Calculated properties

crystal	symmetry	measured	theory	result
BeCdSn₂P₄	I4̄, No. 82	-	Boltzmann equation in r²SCAN	ratio of coherence conductivity κc to total lattice thermal conductivity κL at 300 K (BTE with the r2SCAN functional) 0.28 %; κph anisotropy ratio (max/min, 300 K, r2SCAN-BTE) 1.08; lattice thermal conductivity along the least conductive direction at 300 K (BTE, r2SCAN) 17.21 W/m-K; average phonon linewidth-to-frequency ratio at 300 K from the Boltzmann transport equation with r2SCAN 0.54 %; orientationally averaged κ_lat at 300 K from r2SCAN 18.1 W/m-K
Be₆Al₆C₃Se₅S₄	P1, No. 1	-	Boltzmann equation in r²SCAN	ratio of coherence conductivity κc to total lattice thermal conductivity κL at 300 K (BTE with the r2SCAN functional) 0.87 %; κph anisotropy ratio (max/min, 300 K, r2SCAN-BTE) 1.51; lattice thermal conductivity along the least conductive direction at 300 K (BTE, r2SCAN) 15.33 W/m-K; average phonon linewidth-to-frequency ratio at 300 K from the Boltzmann transport equation with r2SCAN 0.49 %; orientationally averaged κ_lat at 300 K from r2SCAN 20.3 W/m-K
InGa₂Se₄	Cc, No. 9	-	Boltzmann equation in r²SCAN+rVV10	ratio of coherence conductivity κc to total lattice thermal conductivity κL at 300 K (BTE with the r2SCAN functional) 11.00 %; κph anisotropy ratio (max/min, 300 K, r2SCAN-BTE) 1.21; lattice thermal conductivity along the least conductive direction at 300 K (BTE, r2SCAN) 1.04 W/m-K; average phonon linewidth-to-frequency ratio at 300 K from the Boltzmann transport equation with r2SCAN 1.70 %; average κ_lat (r2SCAN+vdW, 300 K) 1.18 W/m-K
BaGe₂O₅	Cmce, No. 64	-	Boltzmann equation in r²SCAN	ratio of coherence conductivity κc to total lattice thermal conductivity κL at 300 K (BTE with the r2SCAN functional) 6.80 %; κph anisotropy ratio (max/min, 300 K, r2SCAN-BTE) 2.71; lattice thermal conductivity along the least conductive direction at 300 K (BTE, r2SCAN) 2.41 W/m-K; average phonon linewidth-to-frequency ratio at 300 K from the Boltzmann transport equation with r2SCAN 1.73 %; direction-averaged κL (r2SCAN, 300 K, 20 nm grains) 2.2 W/m-K
GaN	P4₂/mnm, No. 136	GaN (wurtzite, P63mc): thermal conductivity = 2.3 W/(cm K) (298 K)	Boltzmann equation in r²SCAN	ratio of coherence conductivity κc to total lattice thermal conductivity κL at 300 K (BTE with the r2SCAN functional) 0.10 %; κph anisotropy ratio (max/min, 300 K, r2SCAN-BTE) 1.43; lattice thermal conductivity along the least conductive direction at 300 K (BTE, r2SCAN) 137.93 W/m-K; average phonon linewidth-to-frequency ratio at 300 K from the Boltzmann transport equation with r2SCAN 0.54 %; orientationally averaged κ_lat at 300 K from r2SCAN 157.9 W/m-K
Zn₂Pt₂SnO₈	P4₃2₁2, No. 96	-	Boltzmann equation in r²SCAN	ratio of coherence conductivity κc to total lattice thermal conductivity κL at 300 K (BTE with the r2SCAN functional) 2.33 %; lattice thermal conductivity anisotropy κ_max/κ_min at 300 K (r2SCAN) 1.1; r2SCAN phonon thermal conductivity κph in the direction of poorest heat conduction at 300 K 11.66 W/m-K; mean relative phonon linewidth at 300 K (r2SCAN) 0.9 %; average lattice thermal conductivity at 300 K from the Boltzmann transport equation with r2SCAN 12.12 W/m-K
YAsO₄	P2₁/c, No. 14	-	Boltzmann equation in r²SCAN	ratio of coherence conductivity κc to total lattice thermal conductivity κL at 300 K (BTE with the r2SCAN functional) 15.27 %; κph anisotropy ratio (max/min, 300 K, r2SCAN-BTE) 1.11; lattice thermal conductivity along the least conductive direction at 300 K (BTE, r2SCAN) 3.01 W/m-K; average phonon linewidth-to-frequency ratio at 300 K from the Boltzmann transport equation with r2SCAN 2.18 %; average lattice thermal conductivity at 300 K from the Boltzmann transport equation with r2SCAN 3.14 W/m-K
ZnGa4P4S	Imm2	-	Boltzmann equation in r²SCAN+rVV10	ratio of coherence conductivity κc to total lattice thermal conductivity κL at 300 K (BTE with the r2SCAN functional) 0.85 %; κph anisotropy ratio (max/min, 300 K, r2SCAN-BTE) 1.23; lattice thermal conductivity along the least conductive direction at 300 K (BTE, r2SCAN) 32.43 W/m-K; average phonon linewidth-to-frequency ratio at 300 K from the Boltzmann transport equation with r2SCAN 0.77 %; average κ_lat (r2SCAN+vdW, 300 K) 37.0 W/m-K
ordered Ga₀.₂₅Al₀.₇₅As	P4̄m2, No. 115	-	Boltzmann equation in r²SCAN	ratio of coherence conductivity κc to total lattice thermal conductivity κL at 300 K (BTE with the r2SCAN functional) 0.13 %; κph anisotropy ratio (max/min, 300 K, r2SCAN-BTE) 1.32; lattice thermal conductivity along the least conductive direction at 300 K (BTE, r2SCAN) 39.10 W/m-K; average phonon linewidth-to-frequency ratio at 300 K from the Boltzmann transport equation with r2SCAN 0.30 %; orientationally averaged κ_lat at 300 K from r2SCAN 47.5 W/m-K
La3AlO6	Cmc21	-	Boltzmann equation in r²SCAN	ratio of coherence conductivity κc to total lattice thermal conductivity κL at 300 K (BTE with the r2SCAN functional) 12.46 %; κph anisotropy ratio (max/min, 300 K, r2SCAN-BTE) 1.79; lattice thermal conductivity along the least conductive direction at 300 K (BTE, r2SCAN) 2.29 W/m-K; average phonon linewidth-to-frequency ratio at 300 K from the Boltzmann transport equation with r2SCAN 2.52 %; orientationally averaged κ_lat at 300 K from r2SCAN 3.1 W/m-K
CsTlBa₂V₂O₈	P2₁, No. 4	-	Boltzmann equation in r²SCAN	ratio of coherence conductivity κc to total lattice thermal conductivity κL at 300 K (BTE with the r2SCAN functional) 49.28 %; κph anisotropy ratio (max/min, 300 K, r2SCAN-BTE) 1.25; lattice thermal conductivity along the least conductive direction at 300 K (BTE, r2SCAN) 0.47 W/m-K; average phonon linewidth-to-frequency ratio at 300 K from the Boltzmann transport equation with r2SCAN 6.22 %; orientationally averaged κ_lat at 300 K from r2SCAN 0.54 W/m-K
Cu₆HfTaTe₇I	Cm, No. 8	-	Boltzmann equation in r²SCAN+rVV10	ratio of coherence conductivity κc to total lattice thermal conductivity κL at 300 K (BTE with the r2SCAN functional) 4.74 %; κph anisotropy ratio (max/min, 300 K, r2SCAN-BTE) 1.21; lattice thermal conductivity along the least conductive direction at 300 K (BTE, r2SCAN) 1.69 W/m-K; average phonon linewidth-to-frequency ratio at 300 K from the Boltzmann transport equation with r2SCAN 2.70 %; average lattice thermal conductivity at 300 K from the Boltzmann transport equation with r2SCAN 1.82 W/m-K
NaAgZn₄Sc₂O₈	P6₃/mmc, No. 194	-	Boltzmann equation in r²SCAN	ratio of coherence conductivity κc to total lattice thermal conductivity κL at 300 K (BTE with the r2SCAN functional) 2.89 %; mean relative phonon linewidth at 300 K (r2SCAN) 1.4 %; average lattice thermal conductivity at 300 K from the Boltzmann transport equation with r2SCAN 11.10 W/m-K
GeSi5	P-3m1	-	Boltzmann equation in r²SCAN+rVV10	ratio of coherence conductivity κc to total lattice thermal conductivity κL at 300 K (BTE with the r2SCAN functional) 0.00 %; κph anisotropy ratio (max/min, 300 K, r2SCAN-BTE) 2.02; lattice thermal conductivity along the least conductive direction at 300 K (BTE, r2SCAN) 41.65 W/m-K; average phonon linewidth-to-frequency ratio at 300 K from the Boltzmann transport equation with r2SCAN 0.30 %; average κ_lat (r2SCAN+vdW, 300 K) 69.9 W/m-K
Ga4SiO8	C2/m	-	Boltzmann equation in r²SCAN	ratio of coherence conductivity κc to total lattice thermal conductivity κL at 300 K (BTE with the r2SCAN functional) 4.24 %; κph anisotropy ratio (max/min, 300 K, r2SCAN-BTE) 2.18; r2SCAN phonon thermal conductivity κph in the direction of poorest heat conduction at 300 K 7.50 W/m-K; average phonon linewidth-to-frequency ratio at 300 K from the Boltzmann transport equation with r2SCAN 2.37 %; average lattice thermal conductivity at 300 K from the Boltzmann transport equation with r2SCAN 11.33 W/m-K
CaPt₃O₆	C2/m, No. 12	-	Boltzmann equation in r²SCAN	ratio of coherence conductivity κc to total lattice thermal conductivity κL at 300 K (BTE with the r2SCAN functional) 0.98 %; κph anisotropy ratio (max/min, 300 K, r2SCAN-BTE) 4.39; lattice thermal conductivity along the least conductive direction at 300 K (BTE, r2SCAN) 6.09 W/m-K; average phonon linewidth-to-frequency ratio at 300 K from the Boltzmann transport equation with r2SCAN 0.84 %; average lattice thermal conductivity at 300 K from the Boltzmann transport equation with r2SCAN 18.48 W/m-K
Ti₂SnO₆	P3̄1m, No. 162	-	Boltzmann equation in r²SCAN	ratio of coherence conductivity κc to total lattice thermal conductivity κL at 300 K (BTE with the r2SCAN functional) 7.95 %; κph anisotropy ratio (max/min, 300 K, r2SCAN-BTE) 1.03; lattice thermal conductivity along the least conductive direction at 300 K (BTE, r2SCAN) 7.73 W/m-K; average phonon linewidth-to-frequency ratio at 300 K from the Boltzmann transport equation with r2SCAN 5.70 %; orientationally averaged κ_lat at 300 K from r2SCAN 7.9 W/m-K
ordered CdTe₀.₂₅Se₀.₇₅	Pmm2, No. 25	-	Boltzmann equation in r²SCAN+rVV10	ratio of coherence conductivity κc to total lattice thermal conductivity κL at 300 K (BTE with the r2SCAN functional) 3.00 %; κph anisotropy ratio (max/min, 300 K, r2SCAN-BTE) 1.12; lattice thermal conductivity along the least conductive direction at 300 K (BTE, r2SCAN) 3.48 W/m-K; average phonon linewidth-to-frequency ratio at 300 K from the Boltzmann transport equation with r2SCAN 3.00 %; average lattice thermal conductivity at 300 K from the Boltzmann transport equation with r2SCAN 3.76 W/m-K
LaTiSbO6	P312	-	Boltzmann equation in r²SCAN	ratio of coherence conductivity κc to total lattice thermal conductivity κL at 300 K (BTE with the r2SCAN functional) 4.89 %; κph anisotropy ratio (max/min, 300 K, r2SCAN-BTE) 1.24; lattice thermal conductivity along the least conductive direction at 300 K (BTE, r2SCAN) 4.29 W/m-K; average phonon linewidth-to-frequency ratio at 300 K from the Boltzmann transport equation with r2SCAN 2.02 %; average lattice thermal conductivity at 300 K from the Boltzmann transport equation with r2SCAN 4.97 W/m-K; direction-averaged κL (r2SCAN, 300 K, 20 nm grains) 2.7 W/m-K
B2AsP	Pna21	-	Boltzmann equation in r²SCAN	ratio of coherence conductivity κc to total lattice thermal conductivity κL at 300 K (BTE with the r2SCAN functional) 0.05 %; κph anisotropy ratio (max/min, 300 K, r2SCAN-BTE) 1.10; lattice thermal conductivity along the least conductive direction at 300 K (BTE, r2SCAN) 202.94 W/m-K; average phonon linewidth-to-frequency ratio at 300 K from the Boltzmann transport equation with r2SCAN 0.12 %; orientationally averaged κ_lat at 300 K from r2SCAN 214.0 W/m-K
LN-type ZnSnO₃	-	-	Boltzmann equation in r²SCAN	ratio of coherence conductivity κc to total lattice thermal conductivity κL at 300 K (BTE with the r2SCAN functional) 5.09 %; κph anisotropy ratio (max/min, 300 K, r2SCAN-BTE) 1.14; lattice thermal conductivity along the least conductive direction at 300 K (BTE, r2SCAN) 7.70 W/m-K; average phonon linewidth-to-frequency ratio at 300 K from the Boltzmann transport equation with r2SCAN 2.31 %; orientationally averaged κ_lat at 300 K from r2SCAN 8.06 W/m-K
Gd2GeO5	P21/c	-	Boltzmann equation in r²SCAN	ratio of coherence conductivity κc to total lattice thermal conductivity κL at 300 K (BTE with the r2SCAN functional) 21.63 %; mean relative phonon linewidth at 300 K (r2SCAN) 2.9 %
InO	I4/mmm, No. 139	-	Boltzmann equation in r²SCAN	ratio of coherence conductivity κc to total lattice thermal conductivity κL at 300 K (BTE with the r2SCAN functional) 1.23 %; κph anisotropy ratio (max/min, 300 K, r2SCAN-BTE) 1.24; lattice thermal conductivity along the least conductive direction at 300 K (BTE, r2SCAN) 20.37 W/m-K; average phonon linewidth-to-frequency ratio at 300 K from the Boltzmann transport equation with r2SCAN 1.85 %; average lattice thermal conductivity at 300 K from the Boltzmann transport equation with r2SCAN 23.56 W/m-K
CaMg₄SnBi₂	Amm2, No. 38	-	Boltzmann equation in r²SCAN	ratio of coherence conductivity κc to total lattice thermal conductivity κL at 300 K (BTE with the r2SCAN functional) 7.38 %; κph anisotropy ratio (max/min, 300 K, r2SCAN-BTE) 2.16; lattice thermal conductivity along the least conductive direction at 300 K (BTE, r2SCAN) 1.10 W/m-K; average phonon linewidth-to-frequency ratio at 300 K from the Boltzmann transport equation with r2SCAN 2.79 %; average lattice thermal conductivity at 300 K from the Boltzmann transport equation with r2SCAN 1.74 W/m-K